With r2SCAN+rVV10 shifted to the HSE06 gap, we obtain for monoclinic Cs3PmAc2Te6 [C2/m, no. 12] a refractive index along c* at a wavelength of 589 nm of 2.48, a b-axis refractive index at 589 nm of 2.65 and a refractive index at 589 nm for light polarized along a of 2.65.